Calculated properties

1. plumboselite (Pb₃O₂(SeO₃)): HSE06 computed electronic band gap 3.6 eV
2. barium tritelluride (P-42₁m): HSE06 computed electronic band gap 1.5 eV
3. Cs₂SbICl₅ (Cmmm): HSEsol computed electronic band gap 0.2 eV
4. magnesium metasilicate (Pnma): PBE computed electronic band gap 5.5 eV [measured: MgSiO3 (enstatite, Pbca): band gap 8.8 eV (300 K, normal-incidence specular reflectance)]